1. In2RhMg (001) surface [Cmcm, No. 63], 12.6 Å thick layer: hybrid DFT (HSE06) DOS within ~0.2 eV of EF 0.423 states/eV per atom
2. Co5MoTi6 (010) surface [Cmmm, No. 65], 12.5 Å thick layer: vdW-DF-C09 DOS within ~0.2 eV of EF 0.769 states/eV per atom
3. Ni2TiSc (110) surface [P4/mmm, No. 123], 8.5 Å thick layer: DFT-PBEsol DOS within ~0.2 eV of EF 0.890 states/eV per atom
4. GaRhLa (10-10) surface [P-62m, No. 189], 6.1 Å thick layer: MS-PBEl DOS within ~0.2 eV of EF 0.640 states/eV per atom
5. Zn4LaMg2 (100) surface [I4/mmm, No. 139], 3.5 Å thick layer: BEEF-vdW DOS within ~0.2 eV of EF 1.001 states/eV per atom
6. ScSnO2 [R-3m], (11-20) surface, 4.8 Å film: MS1 DOS within ~0.2 eV of EF 0.158 states/eV per atom
7. BiSnIn (110) surface [F-43m, No. 216], 5.2 Å thick layer: DFT-PBEsol DOS within ~0.2 eV of EF 0.435 states/eV per atom
8. Ta2TiSiC4 [P3m1], (11-20) surface, 8.2 Å film: DFT (LDA) DOS within ~0.2 eV of EF 0.473 states/eV per atom
9. Ni6Ir2Mn (001) surface [P-1, No. 2], 21.6 Å thick layer: DFT (r2SCAN) (remark: not the ground state) DOS within ~0.2 eV of EF 0.925 states/eV per atom, spin polarisation near the Fermi level -41.08 %, maximum atom-resolved spin moment 3.533 μB
10. Al3Nb5 (101) surface [I4/mcm, No. 140], 6.8 Å thick layer: vdW-DF3-opt2 DOS within ~0.2 eV of EF 0.906 states/eV per atom
11. Ir3Hf2Mg [P4/mmm, No. 123]: DFT (r2SCAN) (remark: doubtful) DOS within ~0.2 eV of EF 0.383 states/eV per atom
12. ordered AlP0.5As0.5 (11-20) surface [R-3m, No. 166], 5.4 Å thick layer: r²SCAN+D4 DOS within ~0.2 eV of EF 0.259 states/eV per atom
13. CuGd2O4 (100) surface [I4/mmm, No. 139], 5.8 Å thick layer: DFT (r2SCAN) DOS within ~0.2 eV of EF 0.147 states/eV per atom, spin polarisation near the Fermi level 42.82 %, maximum atom-resolved spin moment 6.848 μB
14. RhRu (10-11) surface [P-3m1, No. 164], 9.0 Å thick layer: hybrid DFT (HSE06) DOS within ~0.2 eV of EF 0.909 states/eV per atom
15. Ni2La2Ca (100) surface [Cmmm, No. 65], 8.3 Å thick layer: MS-PBEl DOS within ~0.2 eV of EF 0.958 states/eV per atom
16. Cu4NiPd (101) surface [P4/mmm, No. 123], 10.2 Å thick layer: DFT (r2SCAN) DOS within ~0.2 eV of EF 0.547 states/eV per atom
17. Pt2IrS6 [C2/m, No. 12], two-dimensional structure, 1L: r²SCAN+D3(BJ) DOS within ~0.2 eV of EF 0.649 states/eV per atom
18. Pt2LaSrP2 (11-20) surface [P-3m1, No. 164], 8.3 Å thick layer: hybrid DFT (HSE06) DOS within ~0.2 eV of EF 0.393 states/eV per atom
19. TaW2Mo8 [C2/m], (110) surface, 8.3 Å film: DFT (r2SCAN) DOS within ~0.2 eV of EF 0.846 states/eV per atom
20. Au3Pd4 (110) surface [Immm, No. 71], 11.4 Å thick layer: hybrid DFT (HSE06) DOS within ~0.2 eV of EF 0.638 states/eV per atom
21. SnCo2Zr2 (100) surface [P4/mbm, No. 127], 3.5 Å thick layer: HSEsol DOS within ~0.2 eV of EF 0.569 states/eV per atom
22. CuBa2O3 (100) surface [Immm, No. 71], 9.4 Å thick layer: hybrid DFT (HSE06) DOS within ~0.2 eV of EF 0.211 states/eV per atom
23. Cu3Ag2 (110) surface [P4/mmm, No. 123], 7.9 Å thick layer: hybrid DFT (HSE06) (remark: doubtful) DOS within ~0.2 eV of EF 0.283 states/eV per atom
24. CuZrLa (001) surface [Cmcm, No. 63], 12.3 Å thick layer: DFT-PBEsol DOS within ~0.2 eV of EF 1.163 states/eV per atom
25. Sn2In3Ag2 (110) surface [C2/m, No. 12], 8.4 Å thick layer: HSEsol+SOC (remark: doubtful) DOS within ~0.2 eV of EF 0.314 states/eV per atom
26. RhRu5Ta6 (100) surface [C2/m, No. 12], 12.5 Å thick layer: DFT (r2SCAN) DOS within ~0.2 eV of EF 0.857 states/eV per atom
27. LaPd4Ge2 [P42/mnm], (001) surface, 3.9 Å film: DFT-PBEsol (remark: doubtful) DOS within ~0.2 eV of EF 0.954 states/eV per atom
28. IrV2C, (11-20) slab, ~7 Å thick, indexed on the ordered crystal's axes, outermost Ir replaced by Ru: DFT-PBEsol DOS within ~0.2 eV of EF 0.855 states/eV per atom
29. ZrTaSi [P4/nmm], (100) surface, 5.7 Å film: DFT (r2SCAN) DOS within ~0.2 eV of EF 1.005 states/eV per atom
30. AlCo2Si, (110) slab, ~8 Å thick, indexed on the ordered crystal's axes, outermost Al replaced by Zn: GAM DOS within ~0.2 eV of EF 0.623 states/eV per atom, spin polarisation near the Fermi level -18.90 %, maximum atom-resolved spin moment 0.804 μB
31. Ti2Ta2Nb2C3 [C2/m]: DFT (r2SCAN) DOS within ~0.2 eV of EF 0.389 states/eV per atom
32. Ga2MoTa2 [P4/mbm, No. 127]: vdW-DF2 DOS within ~0.2 eV of EF 0.298 states/eV per atom